Computed values

Ba3GeTe4 (space group P4/mmm)
functional: B3LYP
median optical transition energy: 3.944 eV

ordered Hf0.5Zr0.5SiC2 (space group P3m1, No. 156)
functional: HLE17
median optical transition energy: 4.291 eV